{"compound": "α-cristobalite SiO2(101) with 4.9 single silanols per nm²", "system": "Al atom (in CH4Al; bonded to H and C, and to 2 O of the surface) of the adsorbed product of the step O-AlMe(OiPr)* → O-AlHMe* + Me2C=O (earlier: AlMe2(OiPr) monomer binds at O-H and loses Me as CH4), coverage 0.61 per nm²", "method": "PBEsol ΔSCF on r2SCAN+rVV10 geometries", "remark": "not checked against measurements; the product may have lower forms", "relative Al 2p3/2 binding energy (zero at Al bonded to O and 2 C in gas-phase Me2AlOiPr) [eV]": -0.16}